Si(111) terminated with 1 ML F (one per top Si atom) and carrying an extra 10.4 F/nm² (periodic surface cell, 1.15 nm² in area) was studied in r2SCAN+rVV10 (remark: a rebuilt layer, which a real surface needn't reach; from a provisional projection), where its initial mean ICOHP of intact Si–Si backbonds, surface Si later bonded to 1 added F equals -5.64 eV and its ⟨ICOHP⟩ of intact Si–Si backbonds, after modification, surface Si with 1 added F equals -5.53 eV. the gas-phase ion-pair formation e⁻ + PH2(hmds) → PH2⁻ + hmds⁺ (rearranged) + e⁻ (hmds: bis(trimethylsilyl)amido) was studied in PBE0-D3(BJ)//ωB97X-D3(BJ) (remark: not checked against measurements), where its thermochemical threshold at 0 K equals 7.76 eV. Within rev-vdW-DF2//r2SCAN+rVV10, BF3 adsorbed on bare rutile SnO2(110) (coverage 0.78 per nm², intact) (remark: not checked against measurements; depends on the slab's thickness; at best metastable, as a reacted form is lower in r2SCAN+rVV10) is found to have an Ead (negative values indicate attraction to the surface) of -0.63 eV. S trapped at a vacancy of Au in AuAl2 in Fm-3m (S next to 8 Al, including the vacancy's formation, S taken from H2S with release of H2, removed Au referred to the pure element) was studied in RPBE on rescaled r2SCAN geometries (remark: not checked against measurements), where its energy of solution ΔE_sol (ZPE not included) equals 2.02 eV and its heat of solution with the ZPE correction calculated in r2SCAN equals 1.90 eV. Within rev-vdW-DF2, CH3CHOH on CO-precovered Ru(0001) (9.8 CO/nm²) (slab area 1.02 × 10⁻¹⁴ cm² per cell) (remark: includes a transfer of charge that depends on the cell, and is probably overstated) is found to have a q_ads (Bader) of 0.85 e, a work function shift upon adsorption of -1.55 eV and a harmonic ν_max of the adsorbate of 3081 1/cm. The band of the umbrella of CH3 bonded to C (3 modes per cell) at the reacting site after the step Si-H* + Hf(NEtMe)4 → Si-Hf(NEtMe)3* + HNEtMe on H/Si0.5Ge0.5(100)-(2×1) with two H per dimer (one on each atom) (computational cell 1.2 nm² in area) was studied in r2SCAN+rVV10 (remark: not checked against measurements; one random arrangement of the alloy; the product may have lower forms), where its IR band intensity per simulation cell (electric field along the surface normal) equals 3.8 km/mol. A complex of a Nb-for-Hf substitution and F in an interstitial position in monoclinic HfO2 in P2_1/c, no. 14 (charge +1, spin 1/2, about C1 symmetry, nucleus: O with 1 F at 2.09 Å, 3 Hf at 2.18 to 2.23 Å and 1 O at 2.23 Å, with the most spin) was studied in r2SCAN on HSE06 geometries, where its quadrupolar coupling constant χ of oxygen-17 equals -10.5 MHz and its local spin population from Voronoi analysis equals 0.674 electrons. Within DD-PBE0 on HSE06 geometries, a complex of an Al-for-Zr substitution and F in an interstitial position in m-ZrO2 (charge -1, spin 1/2, about C1 symmetry, nucleus: Zr with 8 O at 2.05 to 2.36 Å, 2.23 Å from the atom with the most spin) (remark: this charge is never the stable one) is found to have a quadrupole interaction constant eQV_zz/h for zirconium-91 of 24.5 MHz and a local spin population from Voronoi analysis of -0.015 electrons. An O atom (bonded to 2 In and 1 Ga; to 3 In and 1 Ga without the defect; 3.07 Å from the defect) at interstitial H (charge -1; as a hydroxyl; nearest metals Ga at 2.4 Å, In at 2.5 Å, In at 2.7 Å, In at 2.9 Å and In at 3.0 Å) in amorphous InGaO_x (In/Ga = 2/1) was studied in r2SCAN (remark: such values missed their lab check; a learned potential made the glass; the structure isn't a minimum in HSE06; it may ionize in a larger cell; metals trap two of the electrons, and in HSE06 such forms are almost never as stable as charge +1), where its electric quadrupole coupling constant C_Q of the O-17 nucleus equals 3.94 MHz and its EFG asymmetry parameter η equals 0.28. a single O adatom on the Os(0001) surface was studied in r2SCAN+rVV10 (remark: this method missed its lab check on barriers), where its lowest hopping diffusion barrier equals 0.819 eV. Within HSE06, Ar in an interstitial position in cubic CdTe (Δμi = 0 for all elements, relative to the elemental phases) (remark: a lower state may be missing; not checked against measurements) is found to have a defect formation energy E^f for a mid-gap Fermi level of 2.10 eV, a defect charge state q (EF at midgap) of 0.00 e and a formation energy (charge 0, Fermi level at VBM) of 2.10 eV. A complex of a Cl-for-Se substitution and a N-for-Se substitution in sphalerite ZnSe (charge 0, Cs symmetry, local vibrational mode: the highest of 4, mainly a stretch of Zn-N) was studied in r2SCAN, where its harmonic ¹⁴N → ¹⁵N isotope shift for the defect N atom equals -18.2 1/cm. Within r2SCAN+rVV10, an antiparallel bilayer of GaSe-type InTe in AbbA CbbC stacking (sites lettered from the bottom, anions in capitals) is found to have an interlayer spacing d (between the facing atomic planes) of 3.347 Å, a frequency of the shearing vibration between rigid layers of 12.0 1/cm and a layer-breathing phonon frequency with the layers treated as rigid of 18.4 1/cm. Within ωB97M-V//ωB97X-D3(BJ), gaseous As(NEtMe)2(OH) (name: bis(ethylmethylamino)(hydroxy)arsine) (remark: the ion is at best metastable) is found to have an As-centred 4p character of the orbital holding the additional electron in the structurally relaxed anion of 64 %, a N-centred 2p character of the orbital holding the additional electron in the structurally relaxed anion of 18 %, an O-centred 2p character of the orbital holding the additional electron in the structurally relaxed anion of 10 % and an rms radius of the anion orbital holding the extra electron after geometry relaxation of 2.1 Å. A Li-for-Ti substitution in rock-salt TiC in Fm-3m, no. 225 was studied in RPBE (remark: not checked against measurements), where its diagonal component of the isotropic elastic dipole tensor, P11 = P22 = P33 (positive for lattice expansion) equals 1.4 eV. Within r2SCAN, a regular Si-N bond near the interface of nitrided SiO2 on the polar faces of 4H-SiC (1.6 Å into the amorphous SiO2 from interface 1, the Si face, (0001), of 4H-SiC against nitrided SiO2, total charge 0, reaction: Si-N + HF → Si-F + H-N) (remark: one path at one site in one model; may include a change elsewhere in the stack; only H's modes are counted; not checked against measurements) is found to have a ΔZPE of the forward barrier for H of -0.122 eV, a zero-point energy of the transition state minus that of the reactant state, with deuterium of -0.086 eV, a ΔZPE‡_rev (H) of -0.151 eV, a ZPE correction to the reverse activation energy (D) of -0.107 eV, a zero-point energy contribution to ΔE of reaction, with hydrogen of 0.030 eV and a reaction ZPE change, products minus reactants, with D of 0.021 eV. diffusion of the interstitial N along the coincidence interface of C54 TiSi2(001) with Ti-terminated TiN(111) (matched at 7:19 surface cells, rotated by 4.2°, TiN strained by -3.1% and -3.6%, with a the shortest axis and c the longest) was studied in r2SCAN (remark: this method missed its lab check; an idealized interface; the host has moments that may be an artifact; not relaxed in its magnetic state; the interface was relaxed in a higher electronic state), where its segregation energy referenced to the identical defect in bulk TiSi2 (negative values favor segregation) equals -2.38 eV. Within r2SCAN, H in an interstitial position in Si2 W1 in I4/mmm, no. 139 (lowest-energy site, H coordinated by 2 Si and 2 W) is found to have a QTAIM atomic charge q(H) of -0.63 e and a H Bader volume of 3.8 Å3. Within r2SCAN+rVV10, a gain peak (mostly the N-H stretch of weakly hydrogen-bonded NH2 bonded to Hf and Si; the lower in wavenumber of 2 such) in the infrared difference spectrum (after less before, reacting groups only, field normal to the surface, 20 cm-1 line width) of the step N-H* + HfI4 → N-HfI3* + HI on β-Si3N4(0001) with NH2 and NH coverages of 6.0 and 6.0 nm⁻² (computational cell 1.5 nm² in area) (remark: such values missed their lab check in r2SCAN+rVV10; the product may have lower forms) is found to have a harmonic vibrational frequency of 3275 1/cm. The reaction Si-O + H2S → Si-SH + H-O of one molecule with one Si-O bond in non-crystalline HfSiO4 (one reaction site chosen for a low transition state: 1.63 Å bond, attacked Si 4-fold coordinated by O, leaving O linked to 1 Si and 1 Hf at 121° from the bond) was studied in r2SCAN+rVV10 (remark: barely checked against measurements; a learned potential made the glass; other bonds change too; probably about 0.2 eV too low, to judge by coupled cluster on molecules; the search is unsure in glasses with a metal; the highest of 2 saddles; includes the molecule's move from another atom, where it may react more easily), where its E_act with respect to the molecule's most favorable state next to the bond equals 1.58 eV. Within PBEsol, the band of the O-H stretch of hydrogen-bonded OH bonded to Si (one mode per cell) at the reacting site after the step O-Hf(OMe)3* → O-HfH(OMe)2* + H2C=O (earlier: Hf(OMe)4 monomer binds at O-H and loses OMe as MeOH) on SiO2(101) (α-cristobalite, 4.9 single silanols/nm²) (computational cell 1.6 nm² in area) (remark: such values missed their lab check in r2SCAN+rVV10; another conformer than in r2SCAN+rVV10; the product may have lower forms) is found to have a harmonic vibrational frequency of 3029 1/cm. the aqueous oxidation of the Si-H bond of Si(CH3)3-H (a cluster model of hydrogen-rich SiC or SiCO) by peracetic acid (concerted oxidation with 3 additional explicit waters, etchant concentration 1 mol L⁻¹) was studied in ωB97M-V/SMD//B3LYP-D4 (remark: this method missed its lab check), where its relative electronic energy of the pre-reactive complex (separated reactants set to zero) equals -27.1 kJ/mol and its E_elec(PC) rel. to isolated reactants equals -478.0 kJ/mol. Within r2SCAN+rVV10, a shorted capacitor of polar (Pca21) Hf0.5Zr0.5O2 (001) on Ti-ended TiN(111) and under RuAl(110) (8 cation planes thick, ordered alloy, rock-salt TiN and CsCl-type RuAl strained to fit the film, abrupt single-domain model, polarization counted from cubic fluorite, polarized toward the top interface, planes counted from the interface that the polarization points away from) (remark: not checked against measurements) is found to have a DOS at the Fermi level in cation layer 1 of 0.19 per eV per cation, a DOS at the Fermi level in cation layer 2 of 0.0084 per eV per cation, a DOS at the Fermi level in cation layer 3 of 0.00087 per eV per cation, a DOS at the Fermi level in cation layer 4 of 7e-05 per eV per cation, a DOS at the Fermi level in cation layer 5 of 4.5e-05 per eV per cation and a DOS at the Fermi level in cation layer 6 of 0.00052 per eV per cation. Within HSE06 ΔSCF on r2SCAN+rVV10 geometries, a C atom (bonded to 3 H, and to Al of the surface) of intact adsorbed InMe3 on AlN(0001), with three F for every four top Al atoms (coverage 1.00 per nm²) (remark: not checked against measurements; the slab has an unscreened polarization field; partly dissociated, with a bond stretched by over 18%; at best metastable, as a reacted form is lower; a bond of the surface opens) is found to have a C 1s core-level shift (CLS) referenced to C with 3 H and one In as bonded neighbors in the free TMIn molecule of 0.08 eV.